DFT results

Crystal, Symmetry, System, Theory, Remark, Result
rutile GeO2, P42/mnm, "Os on Ge's site, charge +1, spin 3/2, about D2h symmetry, nucleus: Ge with 6 O at 1.87 to 1.95 Å, 3.48 Å from the atom with the most spin, mean of 4 alike", PBEsol on HSE06 geometries, the ground state is unsure; not a gapped ground state in this method; the isotropic part lacks core polarization, isotropic ⁷³Ge hyperfine coupling a -1.67 MHz; axial ⁷³Ge hyperfine coupling b (A∥ = a + 2b) -0.14 MHz
the reaction RuCp2* → Ru(cyclo[CCHCHCHCH])(Cp)* + H* on Ru(0001) precovered with 3.8 CO per nm², -, 1.59 nm² cell, harmonic transition-state theory on optB88-vdW//rev-vdW-DF2, "the same calculation in rev-vdW-DF2 missed its lab check on clean surfaces' barriers; any barrier to entering the layer is left out; may be too fast, as any rise to the separated fragments isn't counted", "log10 of the reaction probability per collision from the gas (300 °C, if the layer doesn't block it) 0.0"
"H2 at the mono-H-terminated Si(110) surface, one H per topmost Si", -, "not dissociated, surface concentration 0.80E14 cm-2", r²SCAN+rVV10, not checked against measurements, adsorption energy (negative if bound) -0.03 eV
amorphous ZrSiO4, -, "one triplet O2 molecule, at one cell's bottleneck, in a ring of 5 Zr, 4 Si and 9 O atoms, centred 2.01 Å from the nearest atom of the undisturbed glass, closest contact O to O 2.44 Å, at the transition state", r²SCAN+rVV10, a learned potential made the glass; bonds of the glass change; the search can miss sites where the gas takes an electron or reacts, harmonic wavenumber of the guest with the glass held still (highest mode) 1610 cm-1; harmonic wavenumber of the guest with the glass held still (2nd highest mode) 310 cm-1; harmonic wavenumber of the guest with the glass held still (3rd highest mode) 200 cm-1; harmonic wavenumber of the guest with the glass held still (4th highest mode) 180 cm-1; harmonic wavenumber of the guest with the glass held still (5th highest mode) 120 cm-1
amorphous GeSe2, -, "reaction Ge-Se + H2O → Ge-OH + H-Se of one molecule with one Ge-Se bond, at one 2.39 Å bond picked as typical, with the attacked Ge bonded to 4 Se, and the leaving Se to 2 Ge at an angle of 78° to the bond", r²SCAN+rVV10, this method missed its lab check on reaction energies; a learned potential made the glass, "reaction energy (from the free gas and the empty glass, negative if favourable) 0.37 eV"
"MgZnO2 (Pmc2₁) with 3.12% Zr on the Mg site, 6.6×10²⁰ Zr atoms/cm³", -, "neutral dopants arranged periodically in an ordered alloy, fixed undoped r2SCAN cell, without spin-orbit interaction", r2SCAN meta-GGA, the same calculation in HSE06 missed its lab check, calculated change in the band gap (undoped host with as many electrons in jellium) -0.030 eV; rise of the absorption edge (undoped host with as many electrons in jellium) 1.085 eV; optical effective mass (undoped host with as many electrons in jellium) 0.504 m_e; unscreened plasma energy (undoped host with as many electrons in jellium) 1.90 eV
amorphous Al2O3 on amorphous InGaZnO4, -, O atom (bonded to 1 Al at 1.81 Å and 2 Ga at 1.88 to 1.94 Å; 4.5 Å from the defect's centre; 0.1 Å into the amorphous Al2O3 from the interface) at an O vacancy (charge +2; 0.2 Å into the amorphous InGaZnO4 from the interface) in a stack, HSE06 ΔSCF, atoms' shifts narrowly missed their lab check; one small model of the interface; includes a wider rearrangement of the stack; not converged with the cell's size, core-level O 1s binding-energy shift (relative to the mean line inside the amorphous Al2O3 without the defect) 0.73 eV
GaN, P6_3mc, "ordered alloy formed by replacing 1 out of every 8 Ga atoms with Si, wurtzite, charge-neutral Ga7SiN8 supercell, space group P3m1, uniaxial tension along [0001], other stress components relaxed", r2SCAN meta-GGA, -, distance between the Ga-N neighbours that the load stretches most (at 11.9% tensile strain) 2.394 Å; distance between the Ga-N neighbours that the load stretches most (at 12.5% tensile strain) 2.439 Å; distance between the Ga-N neighbours that the load stretches most (at 13.1% tensile strain) 2.490 Å; distance between the Ga-N neighbours that the load stretches most (at 13.8% tensile strain) 2.550 Å; distance between the Ga-N neighbours that the load stretches most (at 15% tensile strain) 2.669 Å